Calculated properties

[r²SCANh] B20 RuGe: net spin moment = 0.00 μB/atom
[r²SCAN] Ag2Pt3 (Cmc2_1): ρ_calc = 16.62 g/cm3, E_coh per atom = 4.59 eV per atom, DOS at the Fermi level = 0.629 per eV per atom
[HSE06] Cs2GeCl4 (C2/m): calculated E_gap = 4.58 eV
[PBE0] HfMgAc2O6 (R-3): net spin moment = 0.00 μB/atom
[r²SCAN+rVV10] MoNbInO7 (P2_1/m): compression modulus = 91 GPa
[r²SCAN] Mg6Sc15B18F2 (P31m): E_f = -0.84 eV per atom
[r²SCAN] (112) PtMnSi surface (Pnma): workfunction = 4.68 eV
[HSE06] YCuOS (P4/nmm): E_f = -2.20 eV per atom
[PBEsol] orthorhombic lanthanum scandate: compression modulus = 167 GPa
[r²SCAN] GaNdSrO4 (P4/nmm): ρ_calc = 6.29 g/cm3, energy relative to competing phases = 26 meV/atom
[r²SCAN+rVV10] TiCa2O4 (I4/mmm): average volume per atom = 12.3 Å³/atom
[r²SCAN+U+rVV10] TaMn2Cu3O6 (C2/m): average volume per atom = 12.6 Å³/atom
[r²SCAN+rVV10] Bi2SiO4 (Ccce): ρ_calc = 7.67 g/cm3, energy relative to competing phases = 206 meV/atom, E_coh per atom = 4.85 eV per atom
[r²SCAN+rVV10] SnInZnN3 (C222): E_f = -0.13 eV per atom
[HSE06] Zr3Ge2O10 (I41/a): calculated E_gap = 5.91 eV
[r²SCAN] ZrTh3Li8Te12 (P2): shear modulus G = 8 GPa, Young modulus = 22 GPa
[r²SCAN] (11-20) AgY2Si3 surface (P6/mmm): surface formation energy = 1.28 J/m^2
[r²SCAN] Ti2AlLiO6 (R3): net spin moment = 0.00 μB/atom
[r²SCAN] SnCuEuGe24Si32P5 (P1) (remark: the magnetic order is undecided): net spin moment = 0.11 μB/atom
[r²SCAN] Mg16Ca7LiF48 (P1): average volume per atom = 12.9 Å³/atom
[band alignment in G0W0 (on r²SCAN's bands)] CsAl5Sb4Te2 (I-4m2), (001) surface: G0W0 ionization potential = 2.49 eV, one-shot GW electron affinity at the most stable facet = 0.37 eV
[HSE06] delta-strontium metasilicate: calculated minimum direct band gap = 6.47 eV
[r²SCAN] Co3GeAs2 (Pnma): shear modulus G = 102 GPa, Young modulus = 256 GPa
[G0W0 with the Bethe-Salpeter equation (from r²SCAN)] Hf4LaBa2TlO12 (Pm) (remark: estimated for the indirect exciton, with the direct one at 4.86 eV): calculated optical energy gap from BSE on top of G0W0 = 4.68 eV